DFT results

At the r²SCAN+rVV10 and r²SCAN level, Cs2PtCl4 (cesium tetrachloroplatinate(II)) (P4/mmm, no. 123) shows a Fröhlich coupling constant α for electrons of 5.93 and a mean longitudinal optical phonon energy of 13 meV.

According to r²SCAN, SrZnHf$_{2}$N$_{4}$ (Cmcm) has a Fröhlich coupling constant α for electrons of 1.39, an electron polaron binding energy of 87 meV, an electron polaron mass of 0.75 m_0, a Fröhlich α (holes) of 1.34, a binding energy of the hole polaron of 84 meV and a polaron-renormalised hole mass of 0.71 m_0.